Simulation summary

r2SCAN+DMFT at 600 K with a fixed double counting gives Co8Ge (R-3) (double counting: fixed, bands: r2scan, kelvin: 600) a magnetic ions' share of the states at the poorer edge of the gap by DMFT, taken as 0 if there is no gap or a wide band sets it of 0.00 %.

r2SCAN gives Nb2MgSi (Cm) a computed band gap of 0.00 eV.

r2SCAN gives SnV7 (Im-3m) a density of 6.85 g/cm³, a cohesive energy of 4.51 eV/atom and a states at Fermi level of 1.143 per eV per atom.

r2SCAN+rVV10 predicts that NbFe2 (Fd-3m) has a shear modulus of 92 GPa and a Young's modulus of 235 GPa.

r2SCAN+rVV10 predicts that Ru2P2Se (P63/mmc) has a volume of 15.7 Å³/atom.

PBEsol predicts that Al2FeLu (Cmcm) has a bulk modulus of 98 GPa.

diffusion Monte Carlo on cohesion (with LDA's fixed nodes) gives Ti2Y2O7 (C2/m) a cohesive energy by diffusion Monte Carlo of 6.92 eV per atom.

r2SCAN gives Fe3H (I-4m2) a largest atomic moment of 2.87 μB, a magnetisation of 2.39 T, a size of the spin polarisation at Fermi level of 18 % and a lead of parallel spins over the best other order of 385 meV per magnetic atom.